Computed values

orthorhombic AgAuLa4Mg6 (space group Fmm2, orthorhombic) by PBEsol+D3(BJ) => N(E) within ~0.4 eV of E_F 0.880 states/eV per atom
tetragonal ordered V2Se0.75S0.25 (space group I4mm, tetragonal) by r2SCAN+D3(BJ) => N(E) within ~0.4 eV of E_F 0.730 states/eV per atom, highest Γ-point phonon frequency of the simulation cell 371.9 cm⁻¹, enthalpy of mixing ΔH_mix from the P4/nmm end members V2S and V2Se 1.191 meV/atom
rhombohedral PbPt3Sn2 (space group R32, rhombohedral) by PBEsol => N(E) within ~0.4 eV of E_F 0.402 states/eV per atom
tetragonal BiO2Sc2 (space group I4/mmm, tetragonal) by OFR2 => N(E) within ~0.4 eV of E_F 0.123 states/eV per atom
orthorhombic CuNi2Pt2Ru3 (space group Fmmm, orthorhombic) by PBEsol => N(E) within ~0.4 eV of E_F 1.416 states/eV per atom, shear modulus (VRH average) 120.4 GPa, aggregate Young's modulus Y (VRH) 315.6 GPa, highest Γ-point phonon frequency of the simulation cell 268.7 cm⁻¹, enthalpy of mixing ΔH_mix from the P4/mmm end members PtNiCu2 and PtNiRu2 47.97 meV/atom, ν_VRH 0.310
tetragonal CoSn2 (space group I4/mcm, tetragonal) by WC => N(E) within ~0.4 eV of E_F 0.576 states/eV per atom
beta-NNb2 (space group P-31m, trigonal) by PBEsol => N(E) within ~0.4 eV of E_F 0.431 states/eV per atom
tetragonal ordered Hf1.5Ti1.5Fe2Ni (space group I4/mmm, tetragonal) by r2SCAN => N(E) within ~0.4 eV of E_F 0.766 states/eV per atom, highest Γ-point phonon frequency of the simulation cell 274.7 cm⁻¹, enthalpy of mixing ΔH_mix from the P4/mmm end members Hf3Fe2Ni and Ti3Fe2Ni 30.46 meV/atom
tetragonal AgCdNaO4Pb (space group I-4, tetragonal) by PBEsol => N(E) within ~0.4 eV of E_F 0.519 states/eV per atom, shear modulus (VRH average) 6.56 GPa, aggregate Young's modulus Y (VRH) 19.11 GPa, highest Γ-point phonon frequency of the simulation cell 512.9 cm⁻¹, enthalpy of mixing ΔH_mix from the I-42m end members Ag2CdPbO4 and Na2CdPbO4 -2.522 meV/atom, ν_VRH 0.456
BaTiMnAs2O (space group Pmmm) by r2SCAN => N(E) within ~0.4 eV of E_F 0.446 states/eV per atom, spin polarisation of the electronic states near the Fermi level -5.16 %, largest local spin magnetic moment μ_spin 3.600 μ_B
tetragonal FeNb10Re (space group I4/mmm, tetragonal) by r2SCAN+rVV10 => N(E) within ~0.4 eV of E_F 0.934 states/eV per atom, spin polarisation of the electronic states near the Fermi level -0.06 %, largest local spin magnetic moment μ_spin 2.143 μ_B
Hf3NbAl2 (space group C2/m) by vdW-DF-cx => N(E) within ~0.4 eV of E_F 0.815 states/eV per atom
VCo5 (space group Cmmm) by PBEsol (remark: doubtful) => N(E) within ~0.4 eV of E_F 1.251 states/eV per atom, spin polarisation of the electronic states near the Fermi level -29.56 %, largest local spin magnetic moment μ_spin 1.220 μ_B
SrCoIn2 (space group Cmcm) by HSE06 => N(E) within ~0.4 eV of E_F 0.546 states/eV per atom, highest Γ-point phonon frequency of the simulation cell 182.9 cm⁻¹
triclinic HfSSnTe3 (space group P-1, triclinic) by rev-vdW-DF2 => N(E) within ~0.4 eV of E_F 0.409 states/eV per atom
triclinic Cu2HgSSeSnTe2 (space group P1, triclinic) by LDA => N(E) within ~0.4 eV of E_F 0.156 states/eV per atom
orthorhombic IrMn (space group Pmma, orthorhombic) by WC => N(E) within ~0.4 eV of E_F 0.779 states/eV per atom, largest local spin magnetic moment μ_spin 1.569 μ_B
Rh4Cu (space group I4/m) by PBEsol => N(E) within ~0.4 eV of E_F 1.281 states/eV per atom
Pd4Se3S5 (space group P3m1) by LDA => N(E) within ~0.4 eV of E_F 0.369 states/eV per atom
tetragonal IrPt10Rh (space group I4/mmm, tetragonal), at 4.5 GPa by HSE06 => N(E) within ~0.4 eV of E_F 1.091 states/eV per atom
hexagonal Hf5S6Ti (space group P-62m, hexagonal) by PBEsol => N(E) within ~0.4 eV of E_F 0.158 states/eV per atom, shear modulus (VRH average) 102.3 GPa, aggregate Young's modulus Y (VRH) 253.6 GPa, highest Γ-point phonon frequency of the simulation cell 365.8 cm⁻¹, enthalpy of mixing ΔH_mix from the P-6m2 end members TiS and HfS 8.138 meV/atom, ν_VRH 0.239
La3CuNi (space group Cmcm) by PBEsol => N(E) within ~0.4 eV of E_F 1.134 states/eV per atom, highest Γ-point phonon frequency of the simulation cell 125.4 cm⁻¹
rhombohedral ordered GaSb0.5As0.5 (space group R3m, rhombohedral), superlattice period 2 + 2 by PBEsol => N(E) within ~0.4 eV of E_F 0.047 states/eV per atom
Zr2SiGe (space group Pmn21) by r2SCAN => N(E) within ~0.4 eV of E_F 0.284 states/eV per atom, highest Γ-point phonon frequency of the simulation cell 344.6 cm⁻¹, enthalpy of mixing ΔH_mix from the Pnma end members ZrSi and ZrGe 9.650 meV/atom